CaCF (C2/m, No. 12)
functional: r2SCAN
energy spacing of the two uppermost valence bands: 0.31 eV

BaAg2MgV2O8 (P-3)
functional: r2SCAN
energy spacing of the two uppermost valence bands: 0.00 eV

lanthanum yttrium telluride LaYTe₃ (Cmcm, No. 63)
functional: r2SCAN+rVV10
energy spacing of the two uppermost valence bands: 0.26 eV

Re3S4Cl (P21/c)
functional: r2SCAN
energy spacing of the two uppermost valence bands: 0.00 eV

CsScCl₂F₂ (P4/mmm, No. 123)
functional: r2SCAN+rVV10
energy spacing of the two uppermost valence bands: 0.00 eV

Ag7Nb(SO4)6 (R-3)
functional: r2SCAN
energy spacing of the two uppermost valence bands: 0.00 eV

C₂H₈N₄O₄Se (P1̄, No. 2)
functional: r2SCAN+rVV10
energy spacing of the two uppermost valence bands: 0.37 eV

ScAuGe (F-43m)
functional: r2SCAN
energy spacing of the two uppermost valence bands: 0.00 eV

RaPb(SO4)2 (Pmc21)
functional: r2SCAN
energy spacing of the two uppermost valence bands: 0.00 eV

cesium rubidium telluride CsRbTe₅ (Cm, No. 8)
functional: r2SCAN+rVV10
energy spacing of the two uppermost valence bands: 0.80 eV

Nb₂Si₂O₈(SO₄) (Cc, No. 9)
functional: r2SCAN
energy spacing of the two uppermost valence bands: 0.15 eV

Sm₅O₄(SeO₃)₂Cl₃ (C2/m, No. 12)
functional: r2SCAN
energy spacing of the two uppermost valence bands: 0.00 eV

BN₂S₂OF₇ (P2₁/m, No. 11)
functional: r2SCAN+rVV10
energy spacing of the two uppermost valence bands: 0.00 eV

silver aluminum oxide AgAl₁₁O₁₇ (Ama2, No. 40)
functional: r2SCAN
energy spacing of the two uppermost valence bands: 0.00 eV

Sc₂Te₃ (scandium sesquitelluride) (P2₁/m, No. 11)
functional: r2SCAN+rVV10
energy spacing of the two uppermost valence bands: 0.00 eV

Ir3Si5 (P21/c)
functional: r2SCAN
energy spacing of the two uppermost valence bands: 0.00 eV

lanthanum copper arsenide La₃Cu₃As₄ (I4̄3d, No. 220)
functional: r2SCAN
energy spacing of the two uppermost valence bands: 0.00 eV

sodium lithium titanium oxide Na₅Li₃Ti₅O₁₄ (P1, No. 1)
functional: r2SCAN
energy spacing of the two uppermost valence bands: 0.02 eV

C7H7NO3 (P-1)
functional: r2SCAN+rVV10
energy spacing of the two uppermost valence bands: 0.17 eV

ordered NaInTe₀.₅S₁.₅ (C2, No. 5)
functional: r2SCAN+rVV10
energy spacing of the two uppermost valence bands: 0.30 eV

C₅H₄N₂O₂ (Pnma, No. 62)
functional: r2SCAN+rVV10
energy spacing of the two uppermost valence bands: 0.00 eV

Na₄SrGe₂Se₆ (C2, No. 5)
functional: r2SCAN+rVV10
energy spacing of the two uppermost valence bands: 0.09 eV

ordered CuAlSe₀.₅S₁.₅ (C2, No. 5)
functional: r2SCAN
energy spacing of the two uppermost valence bands: 0.11 eV

potassium cadmium indium bromide K₃CdIn₃Br₈ (R3̄m, No. 166)
functional: r2SCAN+rVV10
energy spacing of the two uppermost valence bands: 0.01 eV